{"compound": "Ag₃P₁₁", "space_group": "Cm", "system": "pressure: 4.5 GPa", "method": "DFT (r2SCAN)", "hole mass (harmonic mean over directions) [m_e]": 0.330}
{"compound": "PbB2SnO6", "space_group": "R-3", "method": "DFT (PBEsol)", "remark": "doubtful: two programs disagree under PBEsol", "hole mass (harmonic mean over directions) [m_e]": 1.837}
{"compound": "BaCaAl4Se4Te4", "space_group": "C222", "system": "+1.5% uniaxial strain along [010]", "method": "EV93", "hole mass (harmonic mean over directions) [m_e]": 0.688}
{"compound": "Ba3Bi2P4", "space_group": "C2/c", "method": "DFT (r2SCAN)", "hole mass (harmonic mean over directions) [m_e]": 0.546}
{"compound": "AlBN₂", "space_group": "Pmm2", "system": "pressure: 8 GPa", "method": "revTPSS", "hole mass (harmonic mean over directions) [m_e]": 1.176}
{"compound": "Sr₄BiBr₅", "space_group": "C2/m", "method": "BLYP", "hole mass (harmonic mean over directions) [m_e]": 0.552}
{"compound": "C₄H₆N₂S₂Sn", "space_group": "Pmmn", "system": "pressure: 3 GPa", "method": "rVV10", "hole mass (harmonic mean over directions) [m_e]": 2.335}
{"compound": "C₆Br₆", "space_group": "P2₁/c", "system": "under biaxial strain of +1.5% in the (100) plane", "method": "N12", "remark": "doubtful", "hole mass (harmonic mean over directions) [m_e]": 2.563}